DFT results

We ran HSE06-D3//r2SCAN+rVV10 on HfF₄ on an a-SiO₂ slab with surface densities of 2.1 trimethylsiloxy and 2.1 OH per nm² (undissociated, 0.69 molecules/nm²) (remark: not checked against measurements; distant slab atoms move, so it may depend on the cell's size; one small patch, and a learned potential made the glass; the surface is metastable, as it has a lower form) and found that its adsorption energy (negative if bound) is -1.38 eV.